Simulation summary

At the scalar-relativistic r²SCAN level, a neutral O atom interacting with a neutral Cd atom in vacuum (lowest-lying state found, unrestricted orbitals) shows a Nα − Nβ at R = 1.1 Å of 0.00, a Nα − Nβ at R = 1.2 Å of 0.00, a Nα − Nβ at R = 1.3 Å of 0.00, a Nα − Nβ at R = 1.4 Å of 0.00, a Nα − Nβ at R = 1.5 Å of 0.00 and a Nα − Nβ at R = 1.6 Å of 0.00.